DFT results

the gas-phase ion-pair dissociation e⁻ + CH2FCF3 → CF3CHF⁺ + H⁻ + e⁻ (parent molecule: 1,1,1,2-tetrafluoroethane) was studied in PBE0-D3(BJ)//ωB97X-D3(BJ) (remark: not checked against measurements), where its thermochemical threshold E_th(0 K) equals 13.25 eV. Within CCSD(T)//ωB97X-D3(BJ), the gas-phase ion-pair formation e⁻ + GeH3(NMe2) → GeH3⁻ + NMe2⁺ + e⁻ (remark: not checked against measurements; a ground state's spin is unsure; the ion is taken intact, though it has a lower isomer) is found to have a thermochemical threshold E_th(0 K) of 10.42 eV. Within ωB97M-V//ωB97X-D3(BJ), the gas-phase dissociative ionization e⁻ + B(CH2Ph)Cl2 → BCl2⁺ + CH2Ph + 2 e⁻ (remark: not checked against measurements) is found to have a thermochemical threshold E_th(0 K) of 11.24 eV. the electron-induced dipolar dissociation of gaseous WCl5(OH) into WCl5⁺ and OH⁻ was studied in ωB97M-V//ωB97X-D3(BJ) (remark: not checked against measurements), where its thermochemical threshold E_th(0 K) equals 9.81 eV.